DFT results

According to HISS, the Na interstitial in α-quartz silica (spin magnetic moments of 0 and 1 μB in charge states +1 and 0, respectively) (remark: one charge is never the lowest (negative U); one vibration describes it poorly; such values missed their lab check) has a HR factor, q = +1, starting at the q = 0 geometry of 130, an effective phonon energy ħΩ in charge state +1, along the +1/0 configuration coordinate of 25 meV, an effective phonon energy ħΩ in charge state 0, along the +1/0 configuration coordinate of 29 meV and a spectral width of the emission at T = 0 K (h⁺ capture, initial q = 0) of 0.73 eV.